DFT results

compound; symmetry; system; method; remark; result
IrSi; Pnma; interstitial Re; r2SCAN meta-GGA; not checked against measurements; solution energy (against bulk Re) 2.99 eV
V2N; P-31m; substitutional In on the N site, lowest-energy inequivalent site, rich limits bounded by the elemental phases or spontaneous vacancy formation, competing compounds not considered; PBEsol on r²SCAN geometries; not checked against measurements; "solution energy (V-rich, In from bulk In) 6.35 eV; solution energy (N-rich, In from bulk In) 9.73 eV"
ZrSi2; Cmcm; substitutional Cd on the Zr site, Δμ_i ≤ 0 and vacancy E_f ≥ 0 as the only bounds on the rich limits, no limits from other compounds; PBEsol on r²SCAN geometries; not checked against measurements; "solution energy (Zr-rich, Cd from bulk Cd) 4.76 eV; solution energy (Si-rich, Cd from bulk Cd) 2.48 eV"
AuAl2; Fm-3m; Ga on Al's site, rich limits set by the pure elements or spontaneous vacancies, ignoring other compounds; optB86b-vdW on r²SCAN geometries; not checked against measurements; "solution energy (Au-rich, Ga from bulk Ga) -0.27 eV; solution energy (Al-rich, Ga from bulk Ga) 0.39 eV"
Ta4N5; I4/m; interstitial Nb; RPBE on r²SCAN geometries; not checked against measurements; solution energy (against bulk Nb) 0.78 eV
additional gallium atom in the amorphous Ta50C25N25 matrix; -; relaxation started from the biggest holes in the network, averaged over sites; r2SCAN meta-GGA; "not checked against measurements; a learned potential made the glass; the glass settled further at some sites"; solution energy (against bulk Ga) 0.85 eV
W2C; P-31m; bound N–vacancy pair, with the vacancy on the C site,, lowest-energy C site, N coordinated by 6 W, vacancy formation energy included, N referenced to N2 gas and C to the pure element; r2SCAN meta-GGA; not checked against measurements; "solution energy (without zero-point energy) -0.10 eV; solution energy (with zero-point energy) -0.07 eV"
Mo3Si; Pm-3n; substitutional Cr on the Mo site; r2SCAN meta-GGA; not checked against measurements; solution energy (against bulk Cr and bulk Mo) 0.53 eV
IrO2; P42/mnm; Ar trapped at a vacancy of Ir, Ar next to 6 O, including the vacancy's formation, Ar taken from Ar gas, removed Ir referred to the pure element; RPBE on rescaled r²SCAN geometries; not checked against measurements; "solution energy (without zero-point energy) 7.50 eV; solution energy (with zero-point energy from r2SCAN) 7.55 eV"
NbSi2; P6222; substitutional Al on the Si site; optB86b-vdW on r²SCAN geometries; not checked against measurements; solution energy (against bulk Al and bulk Si) 0.21 eV
GeSe2 (amorphous); -; one H2 molecule, lowest-energy solute site in one amorphous cell, centred 3.4 Å from the nearest atom of the solute-free host, minimum solute–host separation r(H–Se) = 3.24 Å; r²SCAN+rVV10; "not checked against measurements; a learned potential made the glass"; "solution energy (from the free gas, negative if bound) -0.11 eV; zero-point correction to the solution energy 0.05 eV"
RhAl; Pm-3m; Li on Rh's site; r2SCAN meta-GGA; not checked against measurements; solution energy (against bulk Li and bulk Rh) 1.75 eV
Sc2O3 (amorphous); -; one H2 molecule, lowest-energy solute site in one amorphous cell, centred 2.01 Å from the nearest atom of the solute-free host, minimum solute–host separation r(H–O) = 1.98 Å; PBE0-D3(BJ) on r²SCAN+rVV10 geometries; "not checked against measurements; a learned potential made the glass; for the intact gas, which may also react with the glass"; solution energy (from the free gas, negative if bound) 0.32 eV
WN; Pm-3m; substitutional Ir on the W site, Δμ_i ≤ 0 and vacancy E_f ≥ 0 as the only bounds on the rich limits, no limits from other compounds; optB86b-vdW on r²SCAN geometries; not checked against measurements; "solution energy (W-rich, Ir from bulk Ir) 2.21 eV; solution energy (N-rich, Ir from bulk Ir) 1.12 eV"
ZrC; Fm-3m; interstitial Mo; optB86b-vdW on r²SCAN geometries; not checked against measurements; solution energy (against bulk Mo) 8.61 eV
RuTi; Pm-3m; bound F–vacancy pair, with the vacancy on the Ti site,, F neighbors: 1 Ru + 4 Ti, one Ru relocated (Ru site → Ti site), incl. vacancy formation energy, μ(F) from F2(g), μ(Ti) from elemental Ti; r2SCAN meta-GGA; not checked against measurements; "solution energy (without zero-point energy) 2.23 eV; solution energy (with zero-point energy) 2.25 eV"